According to PET-OMat-S (machine-learned potential), Al₄GaP₄Sb in R3m has a lowest zone-center optical phonon frequency (negative if imaginary) of 49.94 cm-1, an average lattice thermal conductivity at 300 K of 21.72 W/m·K, a κ_L perpendicular to c at 300 K of 28.30 W/m·K, a κ_L,c(300 K) of 8.543 W/m·K and an average κ_L at 300 K (isotopically pure) of 22.02 W/m·K.